Computed values

Eu(NO$_3$)$_3$ (P2$_1$/c) by r²SCAN+rVV10 → calculated least direct gap 0.33 eV
Zr$_2$Co$_{12}$Si$_7$ (P-6) by r2SCAN meta-GGA → formation energy -0.49 eV per atom
La(SO$_4$)Cl (P2$_1$/c) by r2SCAN meta-GGA → quadrupole coupling size (S) 2.46 MHz, highest NQR line (S) 1.40 MHz, field gradient Vzz (Cl) -3.34 ×10²¹ V/m², field gradient's asymmetry (Cl) 0.48, quadrupole coupling size (Cl) 6.61 MHz, highest NQR line (Cl) 3.43 MHz
Ag$_3$PdBr$_8$ (R-3m) by r2SCAN meta-GGA → Curie temperature 113 K, mean field temperature 264 K, Curie Weiss temperature 230 K, magnon bandwidth 961 meV